{"formula": "gaseous Ru(CO)3(CNMe)⁻", "case": "doublet, anion of: tricarbonyl(methyl isocyanide)ruthenium", "xc": "ωB97X-D3(BJ)", "zero-point energy [eV]": 1.932}
{"formula": "gaseous GeCl3⁻", "case": "singlet, anion of: trichlorogermyl radical", "xc": "ωB97X-D3(BJ)", "zero-point energy [eV]": 0.085}
{"formula": "gaseous Zn(O2CH)", "case": "name: (formato)zinc", "xc": "ωB97X-D3(BJ)", "zero-point energy [eV]": 0.630, "lowest harmonic wavenumber [cm-1]": 196, "highest harmonic wavenumber [cm-1]": 3074}
{"formula": "gaseous WH2Cl⁻", "case": "quintet, anion of: chlorodihydridotungsten", "xc": "ωB97X-D3(BJ)", "zero-point energy [eV]": 0.302}
{"formula": "gaseous Al(CF3)Cl2", "case": "name: dichloro(trifluoromethyl)aluminium", "xc": "ωB97X-D3(BJ)", "zero-point energy [eV]": 0.464, "lowest harmonic wavenumber [cm-1]": 18, "highest harmonic wavenumber [cm-1]": 1220}
{"formula": "gaseous SiMe3Cl", "case": "name: chlorotrimethylsilane", "xc": "ωB97X-D3(BJ)", "zero-point energy [eV]": 3.081}
{"formula": "gaseous InMe(NEt2)", "case": "name: (diethylamido)(methyl)indium", "xc": "ωB97X-D3(BJ)", "zero-point energy [eV]": 4.733}
{"formula": "gaseous RhCp(CO)(OH2)", "case": "name: aqua(carbonyl)(cyclopentadienyl)rhodium", "xc": "ωB97X-D3(BJ)", "zero-point energy [eV]": 3.205}